Simulation summary

[vdW-DF2] Ti₃SiO₈ (space group No. 71) (remark: doubtful: it includes the strain energy of another functional's geometry): ΔE_mix vs. P42/mnm TiO₂ and P42/mnm SiO₂ = 43.55 meV/atom
[rigid-ion Morse (force field)] TiSiO₄ (space group No. 109) (remark: doubtful: the cell and its end members may not have kept one structure): ΔE_mix vs. P42/mnm TiO₂ and P42/mnm SiO₂ = 55.86 meV/atom